GeCl$_4$ on clean Si(100)-p(2×2) with buckled dimers, coverage 0.85 per nm², reacted: split into GeCl2 (on Si) and 2 × Cl (on Si), 2 Ge-Cl bonds opened by RPBE-D3//r2SCAN+rVV10 (remark: the same calculation in r2SCAN+rVV10 missed its lab check; other products may be lower) -> reactive adsorption energy from the gas (negative if exothermic) -4.57 eV
gaseous IrCp(CNMe), name: (cyclopentadienyl)(methyl isocyanide)iridium by r2SCAN-D4//ωB97X-D3(BJ) (remark: not checked against measurements) -> anion vertical detachment energy 1.67 eV
bare tungsten(110), reaction [S]* + Zr(NMe2)4 → NMe2* + [S]Zr(NMe2)3* (Zr(NMe2)4 = tetrakis(dimethylamido)zirconium) at a full inhibitor layer of butanethiol (bound by BuSH → C4H9* + S* + ½ H2; 2.7 per nm²), A = 1.48 nm² per cell by optB88-vdW//r2SCAN+rVV10 (remark: not checked against measurements) -> reaction energy (from the separated reactants to the adsorbed products) -0.59 eV, reaction energy (from the separated reactants to the separated products) 3.75 eV
InGaZnO$_4$ in a low-density amorphous state at 5.24 g/cm³, In atom (bonded to 6 O; 2.78 Å from the defect) at interstitial H (charge +1; as a hydroxyl; nearest metals Zn at 2.5 Å, Zn at 2.5 Å, In at 2.8 Å, In at 2.8 Å and Ga at 2.9 Å) by LAK on r2SCAN geometries (remark: such values missed their lab check, which had only other elements; a learned potential made the glass; includes a lasting rearrangement of the glass) -> quadrupole coupling C_Q of ¹¹⁵In -302 MHz
H-covered Si(001)-2×1, reaction SiHCl3(g) + H* → SiHCl2* + HCl(g) (exchange with a surface group; the two bonds swap partners) at a surface Ge atom next to Si, 2.36 nm² cell by transition-state theory on HSE06-D3(BJ)//r2SCAN+rVV10 (remark: not checked against measurements) -> log10 of the rate constant of crossing the barrier in s⁻¹ (from the adsorbed state, 800 °C) 4.8, log10 of the rate constant of crossing the barrier in s⁻¹ (from the adsorbed state, 1000 °C) 6.1
O interstitial in 1:1:2 (In:Ga:Zn) amorphous In-Ga-Zn oxide, peroxide site, bond lengths at q = 0: O(1)–Ga 1.94 Å, O(1)–Zn 1.98 and 2.24 Å, O(2)–Zn 2.09 and 2.22 Å by HISS (remark: a learned potential made the glass; not checked against measurements, and a related check on crystals missed; one site in one model) -> transition level below conduction band (0/-2) 1.54 eV, transition level above valence band (0/-2) 1.84 eV
bare copper(111), reaction pyrrole → NC4H4* + H* (by N-H scission), 10 Pa gas pressure, 0.88 nm² cell by transition-state theory on optB88-vdW//r2SCAN+rVV10 (remark: r2SCAN+rVV10 missed its lab check on sticking probabilities; assumes that the H is carried off) -> log10 of the net rate per site in s⁻¹, ignoring competing reactions (150 °C) -5.0, log10 of the net rate per site in s⁻¹, ignoring competing reactions (250 °C) -3.9, log10 of the net rate per site in s⁻¹, ignoring competing reactions (350 °C) -3.1, log10 of the net rate per site in s⁻¹, ignoring competing reactions (450 °C) -2.5
amorphous gallium-zinc oxide (5:1 Ga:Zn), O atom (neighbours Ga at 1.84 Å (which has 5 O), Zn at 1.89 Å (4 O), Zn at 1.90 Å (3 O); 2.58 Å from the defect) at an O vacancy holding two H (charge +1; as two H on metals; the missing O was bonded to 2 Ga and 2 Zn; nearest metals Ga at 2.0 Å, Zn at 2.0 Å, Zn at 2.3 Å, Ga at 2.4 Å and Ga at 3.3 Å) by r²SCAN (remark: a learned potential made the glass; this form is never the stable one in HSE06) -> net s spin on the atom (in its PAW sphere) 0.003 electrons, net p spin on the atom (in its PAW sphere) 0.080 electrons
wurtzite AlN with In on 16.7% of the cation sites, with the dopants filling adjacent basal planes in turn, stress-free, Al40In8N48 cell, single domain by HSE (remark: the same calculation in r2SCAN+rVV10 missed its lab check) -> piezoelectric constant d33 4.9 pm/V, piezoelectric constant d31 -2.2 pm/V, piezoelectric constant d15 -3.8 pm/V, piezoelectric constant d33,f of a clamped film (along c) 3.57 pm/V
dissociation of adsorbed CH$_2$C(O)CC(C)O into adsorbed CHC(O)CC(C)O and H on Mo(321) by optB88-vdW//rev-vdW-DF2 (remark: the same calculation in rev-vdW-DF2 missed its lab check) -> activation barrier from the adsorbed reactant 0.44 eV
freestanding (011)-oriented monoclinic HfO$_2$ (P21/c) thin film with a thickness of 8 cation layers, 2 O replaced by 2 F apiece on each surface per 37 Å² cell by r2SCAN+rVV10 (remark: the same calculation in HSE06 missed its lab check; the k-mesh can miss a band edge) -> ionisation energy (from the bulk band edge, mean of both faces) 9.76 eV
La-Ta co-doped Pbcn HfO$_2$ (3.12 cat.% La, 3.12 cat.% Ta), zero pressure, one Hf$_{30}$LaTaO$_{64}$ SQS by HSE06 on r2SCAN+rVV10 geometries (remark: not checked against measurements) -> highest filled level relative to the polar Pca21 phase's (aligned at the anions) -0.30 eV, lowest empty level relative to the polar Pca21 phase's (aligned at the anions) 0.26 eV
monolayer of In$_2$Se$_3$ based on the α-In$_2$Se$_3$ structure, biaxially strained by -1%, initialized in a polar state and then relaxed, six-coordinate metal layer above the four-coordinate one by r2SCAN+rVV10 (remark: not checked against measurements; another form is lower than the polar one) -> valence band maximum relative to the vacuum above (at 0.26 of the way from Γ to M) -6.644 eV, conduction band minimum relative to the vacuum above (at Γ) -5.413 eV
germanium (Ge), Be$_\text{i}$ diffusion, path: the lowest for long-range travel, charge +2 by r²SCAN -> migration barrier 0.13 eV
hexagonal carborundum (SiC) (P6$_3$mc), interstitial Na at the single Shockley stacking fault (4,2) on (0001), 6H stacking, Zhdanov indices ordered towards the Si face, total charge +1 e by HSE06 on r2SCAN geometries (remark: not checked against measurements) -> segregation energy (on the lowest site in or beside the fault, negative if bound, from the side of the polar fault on which the guest's energy is lower) 0.046 eV
SOCl$_2$ on partially silylated alpha-cristobalite SiO$_2$(101) with 2.4 OSiMe3 and 2.4 OH per nm², molecular adsorption, coverage 0.61 nm⁻² by r2SCAN+rVV10 (remark: distant slab atoms move, so it may depend on the cell's size; one of several forms of this termination; at best metastable, as a reacted form is lower in r2SCAN+rVV10) -> shortest hydrogen bond (O-H···O, from the surface's H to the acceptor) 1.91 Å, largest change in S-Cl bond length on adsorption 0.012 Å, largest change in S-O bond length on adsorption 0.008 Å
non-crystalline In–Ga–Zn oxide with [In]:[Ga]:[Zn] = 3:1:1, In atom (bonded to 6 O at 2.03 to 2.36 Å), melt-quench model no. 2, without defects by r²SCAN (remark: such values missed their lab check, which had only other elements; a learned potential made the glass) -> quadrupole coupling C_Q of ¹¹⁵In -343 MHz, field-gradient asymmetry η 0.37
gaseous InMe2(OH)⁺, doublet, cation of: hydroxodimethylindium by ωB97X-D3(BJ) -> highest Hirshfeld spin population on one methyl ligand 0.76, Hirshfeld spin population on the hydroxo ligand 0.01
β-ZrF$_4$(100) + 1 ZrF$_4$ unit, reaction Zr* + F* + CH3OH(g) → Zr(OCH3)* + HF(g) at the added Zr atom (originally bonded to 6 F), surface area of 1.54 nm² per cell by RPBE//r2SCAN+rVV10 (remark: not checked against measurements; a state may be metastable) -> reaction energy of the ligand's uptake 0.48 eV
scandium–krypton neutral-atom pair in isolation, most stable electronic state found by scalar-relativistic r2SCAN -> highest occupied orbital energy (1.2 Å apart) -3.31 eV, highest occupied orbital energy (1.3 Å apart) -2.94 eV, highest occupied orbital energy (1.4 Å apart) -2.55 eV, highest occupied orbital energy (1.5 Å apart) -2.41 eV, highest occupied orbital energy (1.6 Å apart) -2.41 eV, highest occupied orbital energy (1.8 Å apart) -2.60 eV
O-O dimer formed by self-trapped holes (peroxide, defect charge +2) in a-In$_2$O$_3$, location: within a few Å of O (VBM site), original bonds: In 2.14 Å, In 2.21 Å, In 2.31 Å, In 2.31 Å by HISS (remark: a learned potential made the glass; not checked against measurements, and a related check on crystals missed; one site in one model) -> transition level below conduction band (+2/0) 1.51 eV, transition level above valence band (+2/0) 1.35 eV
the gas-phase ion-pair formation e⁻ + ZrCl2(OEt) → ZrCl(OEt)⁺ + Cl⁻ + e⁻ by CCSD(T)//ωB97X-D3(BJ) (remark: not checked against measurements) -> thermochemical threshold energy at 0 K 8.26 eV
the gas-phase reaction Zn(C2H5)Cl → ZnCl + C2H5 by r2SCAN+rVV10//PBE0-D3(BJ) (remark: not checked against measurements) -> reaction enthalpy at 298 K 268.6 kJ/mol
amorphous WO3 with 4.1 OH per nm² (a model of tungsten's native oxide), reaction [C4H12NSi]H* + HfCl4 → [C4H12NSi]HfCl3* + HCl at a full inhibitor layer of bis(dimethylamino)dimethylsilane (bound by SiMe2(NMe2)2 + 2 H* → SiC4H13N* + C2H7N; 2.0 per nm²), 1.46 nm² cell by HSE06-D3(BJ)//r2SCAN+rVV10 (remark: not checked against measurements; a product has no bond to the surface, and might desorb; one patch of a glass that a learned potential made; other bonds change too; the reference layer relaxed to a lower form) -> reaction energy (from the separated reactants to the separated products) 0.34 eV
VOCl$_3$ + HCl → V(OH)Cl$_4$ addition transition state in the gas phase, along the singlet reaction coordinate by ωB97X-D3(BJ) -> magnitude of the imaginary frequency 760 cm-1, total Hirshfeld charge on the first reactant's atoms 0.08 e
GaN, layered hexagonal, buckling suppressed by constraint, Gd dopant on 8.33% of cation sites, ε$_{xx}$ = ε$_{yy}$ = +1% referred to the wurtzite phase's (0001) plane, one SQS realization, Ga$_{44}$Gd$_4$N$_{48}$ by r2SCAN+rVV10 -> volume per cation site 23.18 Å³, c/a ratio 1.534, mean in-plane stress (positive if tensile) -12.0 GPa
gas-phase negative ion formation via e⁻ + GeF$_2$Cl → GeFCl + F⁻ by ωB97M-V//ωB97X-D3(BJ) (remark: not checked against measurements) -> thermochemical threshold energy at 0 K -0.37 eV
polar orthorhombic (Pca21) ZrO2 with C on 3.12% of the cation sites, stress-free, one quasi-random Zr31CO64 cell by GGA-PBEsol (remark: not checked against measurements) -> Hill bulk modulus 199 GPa, Hill shear modulus 96 GPa
cubic gold dialuminide (AuAl$_2$) (Fm-3m), Cl$_\text{i}$ diffusion, Cl$_2$ pressure of 1 bar, dilute limit assumed, compound phases excluded by r2SCAN + harmonic transition-state theory (remark: not checked against measurements; the barrier differs much at the rougher settings that chose the path; reaching this path from the most stable site may cost more) -> log10 of the permeability in atoms/(m s) (100 °C) -17.1, log10 of the permeability in atoms/(m s) (400 °C) -1.5, log10 of the permeability in atoms/(m s) (800 °C) 5.8
the aqueous oxidation of the Si-Si bond of SiH2F-SiH3 (a cluster model of silicon) by HO2⁻, 3 further explicit waters, etchant at 1 mol/L, multistep oxidation by ωB97M-V/SMD//B3LYP-D4 (remark: this method missed its lab check) -> gas-phase electronic part of the Gibbs energy barrier at 25 °C 26.2 kJ/mol, continuum solvation part of the Gibbs energy barrier at 25 °C 12.3 kJ/mol, zero-point part of the Gibbs energy barrier at 25 °C -5.2 kJ/mol, thermal enthalpy part of the Gibbs energy barrier at 25 °C -0.5 kJ/mol, entropic (-TΔS) part of the Gibbs energy barrier at 25 °C 1.1 kJ/mol
intermediate in the aqueous cleavage of the Si-C bond of Si(OH)3-CH2NH2 (a cluster model of a low-k film, as made or after a plasma) by OH⁻, 3 further explicit waters, etchant at 1 mol/L, associative path; at this point: adduct by B3LYP-D4/C-PCM -> Si-C distance (bond to the leaving group) 1.982 Å
fluorine–sodium neutral-atom pair in isolation, lowest state found, head-on (180° c.m. scattering), c.m. energies by scalar-relativistic LDA (remark: not checked against measurements) -> distance of closest approach (at 1000 eV) 0.3053 Å, distance of closest approach (at 3000 eV) 0.1749 Å